Computed values

crystal; space group; case; theory; remark; result
CaMg2Se3; Immm; -; r2SCAN meta-GGA; -; "rms displacement along one axis at 298 K (Ca) 0.095 Å; rms displacement along one axis at 298 K (Mg) 0.116 Å; rms displacement along one axis at 298 K (Se) 0.093 Å"
(VO)₂P₂O₇; Pbcn; absolute temperature 600 K; r²SCAN+U; -; "median free path (heat carriers) 22 nm; median speed (heat carriers) 3.7 km/s; median lifetime (heat carriers) 4.5 ps"
LiSmO₂; P2₁/c; absolute temperature 300 K; r2SCAN meta-GGA; -; "frequency below which heat is carried (50%) 53 cm-1; frequency below which heat is carried (90%) 348 cm-1"
Al₈SbAs₇; F4̄3m; absolute temperature 300 K; r2SCAN meta-GGA; -; "median free path (heat carriers) 420 nm; median speed (heat carriers) 2.9 km/s; median lifetime (heat carriers) 130 ps"
SrZnO₂; P3₁21; mobile electrons; HSE06 with spin–orbit coupling; -; "Seebeck coefficient at 600 K (doping 1e+18 per cm³) -458 μV/K; Seebeck coefficient at 600 K (doping 1e+19 per cm³) -264 μV/K; Seebeck coefficient at 600 K (doping 1e+20 per cm³) -100 μV/K"
NiPSe₃; C2/m; absolute temperature 600 K; r²SCAN+rVV10; -; "frequency below which heat is carried in 100 nm grains (50%) 57 cm-1; frequency below which heat is carried in 100 nm grains (90%) 103 cm-1"
ThCu2; P6/mmm; -; r2SCAN meta-GGA; -; states at Fermi level with spin-orbit coupling 0.67 per eV per atom
AgCuZrTe₃; C2/m; -; r²SCAN with spin–orbit coupling; The undoped crystal's own electrons and holes change the coefficient by 10 μV/K or more up to 10¹⁸ per cm³ at 300 K, up to 10¹⁹ at 600 K and up to 10²⁰ at 900 K, and the second set's often at heavier doping and lower temperature too. Those values hang on the gap, and on giving electrons and holes the same relaxation time. r2SCAN usually makes a gap too narrow. HSE06 gives these bands a gap of 0.54 eV; "undoped carriers of each sign (300 K) 1.6e+17 per cm³; undoped carriers of each sign (600 K) 5.9e+18 per cm³; undoped carriers of each sign (900 K) 2.7e+19 per cm³"
SrGa2Se4; Cccm; electrons; HSE06 with spin–orbit coupling; -; "Seebeck coefficient at 900 K (doping 1e+18 per cm³) -535 μV/K; Seebeck coefficient at 900 K (doping 1e+19 per cm³) -341 μV/K; Seebeck coefficient at 900 K (doping 1e+20 per cm³) -177 μV/K; Seebeck coefficient at 900 K (doping 1e+21 per cm³) -73 μV/K"
TiP-type HfAs; -; -; r2SCAN meta-GGA; -; "rms displacement along one axis at 0 K (Hf) 0.031 Å; rms displacement along one axis at 0 K (As) 0.036 Å"
Al₃CrO₆; Pc; -; r²SCAN+U and HSE06; -; "largest shear thickness coupling k2 0.8 %; largest clamped film e31f 0.31 C/m²; largest harvesting figure 1.0 GPa"
Cu4MnSi2S7; C2; at 600 K; r2SCAN meta-GGA; -; "cubic forces at classical thermal displacements percent of harmonic 29; four phonon percent of heat carrying phonons scattering 22; tunnelling percent of conductivity 13"
Ga₄V₂O₉; P3̄c1; -; r²SCAN+U; -; "mean linear thermal expansion (100 K) 2.0 ppm/K; mean linear thermal expansion (200 K) 5.0 ppm/K; mean linear thermal expansion (300 K) 6.6 ppm/K; mean linear thermal expansion (400 K) 7.5 ppm/K; mean linear thermal expansion (500 K) 7.9 ppm/K; mean linear thermal expansion (700 K) 8.4 ppm/K"
Ti₂FeNiSb₂; R3m; absolute temperature 300 K; r2SCAN meta-GGA; -; "lattice thermal conductivity (a) 17 W/(m K); lattice thermal conductivity (b) 17 W/(m K); lattice thermal conductivity (c) 17 W/(m K)"
ZnInAlO₄; Cmcm; absolute temperature 300 K; r2SCAN meta-GGA; -; "lattice thermal conductivity 17 W/(m K); isotopically pure lattice thermal conductivity 17 W/(m K); lattice thermal conductivity in 100 nm grains 8.7 W/(m K); lattice thermal diffusivity 6.4 mm²/s; isochoric heat capacity 2.67 MJ/(m³ K); heat capacity weighted anharmonic linewidth percent of frequency 1.5"
Sc₂Se₂S; C2/m; absolute temperature 300 K; r2SCAN meta-GGA; -; "frequency below which heat is carried (50%) 56 cm-1; frequency below which heat is carried (90%) 146 cm-1"